Simulation summary

According to SCAN, tetragonal Cd<sub>2</sub>TeS (P-4m2, no. 115) has an enthalpy of mixing ΔH<sub>mix</sub> from the F-43m end members CdTe and CdS of 39.65 meV atom⁻¹.